TaWS4 (space group P-6m2) | MS2 | density of electronic states g(E) within roughly 0.2 eV on either side of the Fermi level: 0.381 states/eV per atom
Bi2FeO6Ru (space group C2/m) | DFT (PBEsol) | density of electronic states g(E) within roughly 0.2 eV on either side of the Fermi level: 0.583 states/eV per atom | DOS spin polarization near EF: -37.67 % | maximum atom-resolved spin moment: 3.133 μ_B
CoFeNi2 (space group F-43m) | TPSS | density of electronic states g(E) within roughly 0.2 eV on either side of the Fermi level: 1.094 states/eV per atom | mean Fermi velocity ⟨vF⟩: 2.345 10⁵ m/s | DOS spin polarization near EF: -71.38 % | maximum atom-resolved spin moment: 2.734 μ_B
Fe6NiPt (space group P4/mmm) | WC | density of electronic states g(E) within roughly 0.2 eV on either side of the Fermi level: 1.030 states/eV per atom | DOS spin polarization near EF: -52.78 % | maximum atom-resolved spin moment: 2.671 μ_B
Si5Ge4Sn (space group R3m), +0.8% biaxial strain in the (0001) plane | DFT (PBE) | density of electronic states g(E) within roughly 0.2 eV on either side of the Fermi level: 0.074 states/eV per atom | energy relative to the unstrained structure: 1.211 meV per atom | half-trace of the in-plane stress tensor (compression negative): 1.195 GPa
CoMoSi (space group F-43m), biaxially strained by -1% in the (001) plane | DFT (PBE) | density of electronic states g(E) within roughly 0.2 eV on either side of the Fermi level: 1.223 states/eV per atom | mean Fermi velocity ⟨vF⟩: 1.962 10⁵ m/s | DOS spin polarization near EF: 46.62 % | maximum atom-resolved spin moment: 0.474 μ_B
B2 CoGa (space group Pm-3m) | RPBE | density of electronic states g(E) within roughly 0.2 eV on either side of the Fermi level: 0.638 states/eV per atom | mean Fermi velocity ⟨vF⟩: 2.479 10⁵ m/s
CSi5Sn2 (space group P-42m) | DFT (PBEsol) | density of electronic states g(E) within roughly 0.2 eV on either side of the Fermi level: 0.326 states/eV per atom
CGeSi2 (space group R3m) | DFT (PBE) | density of electronic states g(E) within roughly 0.2 eV on either side of the Fermi level: 0.091 states/eV per atom
Ti2Mo3Ni (space group P3m1), at 5 GPa | revPBE | density of electronic states g(E) within roughly 0.2 eV on either side of the Fermi level: 1.126 states/eV per atom
As3BiIn3P (space group Amm2) | DFT (r2SCAN) | density of electronic states g(E) within roughly 0.2 eV on either side of the Fermi level: 0.171 states/eV per atom
As3BIn2 (space group P3m1) | MS2 | density of electronic states g(E) within roughly 0.2 eV on either side of the Fermi level: 0.047 states/eV per atom